DFT results

IrGe2 [I41/acd], (110) surface / r²SCAN / workfunction: 4.61 eV
triclinic Ag24TeS7Br8 [#2], no spin / r²SCANh / theoretical density: 6.44 g/cc
MgNb3O6 [P-62m] / r²SCAN / net magnetization: 0.00 Bohr magnetons per atom
monoclinic Sr3SnSeS3(110) surface [#8] / r²SCAN (remark: may be polar) / surface formation energy: 0.43 J/m2
monoclinic LaCoSi3(001) surface [#12], no spin / r²SCAN / workfunction: 2.73 eV
triclinic Pa2GeO6 [#2] / r²SCAN+rVV10 / E_form: -3.24 eV atom⁻¹
trigonal CaIr2P2 [#154] / r²SCAN / bulk modulus K: 149 GPa
rhombohedral Ba3Tm4O9 [#155] / HSE (remark: 4f levels left out) / computed minimum direct band gap: 4.86 eV
cubic Ba2TiGeO6(211) surface [#225] / r²SCAN / surface formation energy: 0.75 J/m2
trigonal MnRu2Ga3 [#164] / r²SCAN / maximum magnetic moment on an individual atom: 3.46 μB / net magnetization: 0.47 T / abs(P(E_F)): 21 % / magnetic energy difference ΔE = E_other − E_FM (lowest-energy other order): 9 meV per magnetic atom
monoclinic Sc4SnO(20-1) surface [#15] / r²SCAN / surface formation energy: 1.15 J/m2
KBa6Sr8Gd(O2)16 [P1] / r²SCAN (remark: the magnetic order is undecided) / net magnetization: 0.15 Bohr magnetons per atom
trigonal TiMo3Te8 [#164] / r²SCAN+D4 / bulk modulus K: 35 GPa
rhombohedral RbLuO2 [#166] / an optimally tuned hybrid with spin-orbit coupling / computed E_gap: 5.96 eV
monoclinic TiNb6MoO20 [#6] / G0W0@r²SCAN / bandgap calculated with G0W0: 3.38 eV
orthorhombic Cu4S3 [#18] / r²SCAN / bulk modulus K: 93 GPa